compound  symmetry  case  method  remark  result
wurtzite AlN with Ca on 16.7% of the cation sites and Hf on 16.7% of the cation sites  -  (0001) film at +3% biaxial strain, one quasi-random Al32Ca8Hf8N48 cell  r2SCAN  not checked against measurements  longitudinal sound speed along c at open circuit 6.99 km/s
aqueous oxidation of the Si-Si bond of Si(SiH3)(SnH3)(OH)-SiH3 (a cluster model of SiGeSn) by peracetic acid  -  3 further explicit waters, etchant at 1 mol/L, multistep oxidation  ωB97M-V/SMD//B3LYP-D4  this method missed its lab check  electronic energy of the reactant complex relative to the separated reactants -41.9 kJ/mol; electronic energy of the first transition state relative to the separated reactants (Si-O forms and 2 H transfers) 11.7 kJ/mol; electronic energy of the intermediate relative to the separated reactants (adduct) 0.1 kJ/mol; electronic energy of the second transition state relative to the separated reactants (Si-O forms, Si-Si breaks, O-O breaks and 2 H transfers) 27.1 kJ/mol; electronic energy of the product complex relative to the separated reactants -571.6 kJ/mol
wurtzite zinc oxide  P6₃mc  gold substitutional on zinc (Au_Zn)  HSE06  -  emission width at 300 K (hole capture at charge -1) 0.49 eV
Ta(N(CH₃)₂)3 on the Al termination of Al₃Ta(110)  -  -  rev-vdW-DF2  this method missed its lab check  formation energy (against Ta(s), CH4(g), NH3(g) and H2(g)) 3.48 eV
cubic LiIrAl₂  Fm3̄m  -  PBEsol  not checked against measurements  Fermi surface area summed over both spins 36.3 Å⁻²; mean Fermi velocity 8.67 ×10⁵ m/s; density of states at the Fermi level 0.387 states/(eV atom)
InGaZnO4  P2/m  Se on O's site, Ga and Zn ordered in rows, charge +1, spin 1/2, on the O site with 2 Ga and 2 Zn at a mean 2.03 Å, about Cs symmetry, nucleus: Zn with 4 O at 1.90 to 2.03 Å and 1 Se at 2.51 Å, 2.51 Å from the atom with the most spin  r²SCAN on HSE06 geometries  this charge is never the stable one  quadrupole coupling eQVzz/h of ⁶⁷Zn -8.89 MHz; net spin on the atom (in its Voronoi cell) 0.052 electrons
clean Mo(110) surface  -  reaction [C5H4N]* + Mo(NtBu)2(NMe2)2 → NMe2* + [C5H4N]Mo(NtBu)2(NMe2)* (Mo(NtBu)2(NMe2)2 = bis(tert-butylimido)bis(dimethylamido)molybdenum) at a full inhibitor layer of pyridine (bound by pyridine → C5H4N* + ½ H2; 4.6 per nm²), less one molecule per cell,, 1.54 nm² cell  r²SCAN+rVV10  not checked against measurements  reaction energy (from the separated reactants to the adsorbed products) 0.91 eV
decomposition of adsorbed Al(N(CH₃)₂)3I to adsorbed Al(N(CH₃)₂)3 and an adsorbed I atom on the Al-terminated (001) surface of θ-CuAl₂  -  -  rev-vdW-DF2  this method puts whole depositions too far uphill  reaction energy (each species adsorbed separately) 0.12 eV
cubic tungsten  Im3̄m  free-standing [110] nanowire (d = 0.8 nm), 14 atoms per repeat  PBEsol on rescaled r²SCAN geometries  this method missed its lab check on elements' work functions  work function 4.05 eV
hydrogen-covered Si(001)-(2×1) surface, apart from the reaction site, with one gallium atom in the nearest equivalent top-layer site that has no bond to the reaction site  -  reaction Ge2H6(g) → GeH3* + GeH3* (dissociative adsorption) at the two atoms of one dimer (bare Si and bare Si), no H on Ga, 2.36 nm² cell  rev-vdW-DF2//r²SCAN+rVV10  not checked against measurements  adsorption energy before reaction (negative if bound) -0.61 eV; reaction energy (from the separated reactants to the product) -2.49 eV
initially bare Si0.5Ge0.5(100), with buckled dimers (p(2×2)), after adsorbing 1.6 F per nm²  -  1.23 nm² cell  r²SCAN+rVV10  one random arrangement of the alloy  mean Bader charge before the modification (surface Si bonded to 1 F of the added atoms) 0.12 e; mean Bader charge after the modification (surface Si bonded to 1 F of the added atoms) 1.02 e; mean length of the intact back bonds to Ge, Si before the modification (surface Si bonded to 1 F of the added atoms) 2.390 Å; mean length of the intact back bonds to Ge, Si after the modification (surface Si bonded to 1 F of the added atoms) 2.426 Å
hydrogen loss from adsorbed CH₃NCH₂ (CH₃NCH₂* → CH₃NCH* + H*) on the Mo/Si-terminated (110) slab of tetragonal MoSi₂  -  -  RPBE//rev-vdW-DF2  -  activation barrier from the adsorbed reactant 0.63 eV; energy of the transition state relative to the gas-phase reactant -0.39 eV
O-for-N substitution at the (213̄0) 180° domain wall of wurtzite-structure AlN  -  an IDB* with a kink every 2½ cells, whose step moves those kinks, charge +1, one defect per 123 Å² of wall  HSE06 on r²SCAN+rVV10 geometries  not checked against measurements; uncorrected for its images' field, which can attract the wall  binding energy to the wall (positive if they attract) 0.146 eV; size of its energy difference between the two domains 0.000 eV
F⁻-induced Si–Si bond scission in the silicon model cluster SiH₂(SiH₃)–SiH₃ in water  -  3 further explicit waters, etchant at 1 mol/L, associative path  ωB97M-V/SMD//B3LYP-D4  this method missed its lab check; no saddle was found, so a constrained structure stands in for it  electronic energy of the second transition state relative to the separated reactants (Si-Si breaks) 41.8 kJ/mol
CH₃CH(CH₃)NC(CH₃)NC(CH₂)CH₃ adsorbed on Ni-terminated δ-Ni₂Si(100) (axes b < a < c)  -  -  optB88-vdW//rev-vdW-DF2  the same calculation in rev-vdW-DF2 missed its lab check  formation energy (against CH4(g), NH3(g) and H2(g)) 5.52 eV
gas-phase dissociative electron attachment e⁻ + BMe2(OEt) → BMe2⁻ + OEt  -  -  CCSD(T)//ωB97X-D3(BJ)  not checked against measurements; a structure keeps a stray imaginary mode  thermochemical threshold energy at 0 K 5.73 eV
amorphous Si₃N₄ with surface densities of 4.3 NH₂ and 4.3 NH per nm²  -  reaction C5H9O2* + H2 → tBuCOOH + H* at a full inhibitor layer of pivalic acid (bound by tBuCOOH + NH2* → C5H9O2* + NH3; 3.4 per nm²), 1.16 nm² cell  optB88-vdW//r²SCAN+rVV10  r2SCAN+rVV10 missed its lab check on layers' densities and losses; a higher saddle may lie on the way; its edge-sharing tetrahedra may be unusually reactive; one patch of a glass that a learned potential made; the slab has a lower form  transition-state energy (relative to the separated reactants) 1.84 eV; largest barrier from a minimum on the path itself 1.81 eV
H interstitial in an amorphous In-Ga mixed oxide (In:Ga = 2:1 by moles of metal)  -  180-atom sample no. 7  HSE06 (relaxed in HSE06) + transition-state theory with r²SCAN prefactors  a learned potential made the glass; the activation energy is too high, to judge by measurements  activation energy of the defect's diffusivity (charge +1, 100 to 400 °C) 1.39 eV; log10 of the diffusivity's Arrhenius prefactor in cm²/s (charge +1, 100 to 400 °C) -1.1
Ga₂O₃ in the amorphous phase  -  O atom (bonded to 3 Ga at 1.86 to 1.95 Å) (the 2nd highest in coupling of 3 such), defect-free, quenched sample 1  LAK on r²SCAN geometries  such values missed their lab check; a learned potential made the glass  quadrupole coupling C_Q of ¹⁷O 5.49 MHz
B2 ScAg  Pm-3m  -  PBEsol + Boltzmann transport with electron-phonon scattering  the same calculation in r2SCAN missed its lab check  phonon-limited resistivity at 295 K 21.1 μΩ cm; electron mean free path at 295 K, as ρλ over the phonon-limited resistivity 4.77 nm
interstitial H in amorphous Ga-Zn oxide (Ga:Zn = 1:5)  -  charge -1, as a hydroxyl whose O is bonded to Zn at 1.92 Å, Zn at 2.03 Å, Zn at 2.14 Å, with the next O 1.78 Å from H  r2SCAN  a learned potential made the glass; this method's wavenumbers just missed their lab check  harmonic O-H stretch wavenumber 3155 cm-1; O-H bond length 0.993 Å; Bader charge of H 0.62 e
the aqueous cleavage of the Sc-O bond of Sc(OH)2(H2O)-OSc(OH)2(H2O) (a cluster model of Sc2O3) by HF  -  3 further explicit waters, etchant at 1 mol/L, a path on which the metal first binds the new group  ωB97M-V/C-PCM//B3LYP-D4  this method missed its lab check; the change with temperature is unreliable; the metal has fewer neighbors than in many solids, so may react far more easily than its film; the metal may hold too few waters; ωB97M-V's barriers on metals are below measured ones; forms with a further bridge, which can be much lower, were left out  log10 of the Eyring rate per bond in s⁻¹ (80 °C, 1 mol/L of etchant) 3.1
tetragonal pentamolybdenum trisilicide  I4/mcm  molybdenum-on-silicon antisite defect (Mo_Si), site of multiplicity 8 and symmetry m.2m  r²SCAN + dilute-defect thermodynamics  not checked against measurements  effective (Arrhenius) formation energy at 300 °C (stoichiometric crystal) 1.13 eV; effective (Arrhenius) formation energy at 300 °C (0.2 at.% excess Mo) 0.00 eV; effective (Arrhenius) formation energy at 300 °C (0.2 at.% excess Si) 2.83 eV
clean Ru(0001) surface  -  surface Ru atom (bonded to 9 Ru, and to W of the adsorbate; 0.1 Å above the adsorbate-free surface's top heavy atom) beside reacted WCl5 (split into Cl3W (on Ru) and 2 × Cl (on Ru)), coverage 0.99 per nm²  r²SCAN ΔSCF on r²SCAN+rVV10 geometries  its lab check passed, but had no case like this; other products may be lower  core-level Ru 3d5/2 binding energy (from the Fermi level, calibrated to one measured line) 279.98 eV; core-level Ru 3d5/2 binding-energy shift (relative to the substrate's own line) -0.01 eV; initial-state part of the Ru 3d5/2 shift (relative to the substrate's own line) -0.21 eV; final-state (screening) part of the Ru 3d5/2 shift (relative to the substrate's own line) 0.20 eV